Calculated properties

| Formula | Symmetry | Case | Functional | Remark | Result |
|---|---|---|---|---|---|
| BaMg2Sb2 (barium magnesium antimonide) | P-3m1 | Er dopant on a Ba site | HSE06 hybrid DFT | 4f levels left out | (+1/0) defect level above the top of the valence band 1.34 eV; (+1/0) defect level below the bottom of the conduction band 0.02 eV |
| ZnSi(As1−xPx)2 (x = 0.8905) | I-42d | substitutionally disordered alloy | HSE06 hybrid DFT | - | calculated bandgap energy 1.92 eV |
| Ba3Zr2TiO9 | P-3m1 | (10-12) surface, ending in half a plane of O over Ba3Zr2TiO3, from the bulk band edges | r2SCAN meta-GGA | - | electron affinity 3.25 eV |
| HZO | Pc | pair made of a Si dopant on a Hf site and a Si dopant on a Hf site, atomically ordered alloy | HSE06 hybrid DFT | the host may rearrange around Si_Hf–Si_Hf(+2) | (+2/+1) defect level above the top of the valence band 0.73 eV; (+2/+1) defect level below the bottom of the conduction band 4.85 eV |